DFT results

rhombohedral Li5Tl2 [R-3m, #166], Ag substitutional on Tl (Ag_Tl), substituted fraction x = 1/8 / LDA (remark: doubtful: it includes the strain energy of another functional's geometry) / energy of substitution: 0.57 eV
orthorhombic MgO4Se [Pnma, #62], Br substitutional on O (Br_O) (site 3 of 3), substituted fraction x = 1/32 / LDA (remark: doubtful: it includes the strain energy of another functional's geometry) / energy of substitution: 3.39 eV